Calculated properties

crystal	space group	case	theory	remark	result
barium disilicate	P2₁/c, no. 14	-	HSE	-	calculated bandgap 6.57 eV
dicopper selenide	P4₃2₁2, no. 96	element: Cu, temperature: 600, vacancies: 0	PET-MAD corrected by r2SCAN, by classical dynamics	from a line fitted to a curved Arrhenius plot	activation energy of copper self-diffusion in the defect-free crystal from molecular dynamics with a DFT-corrected interatomic potential 0.25 eV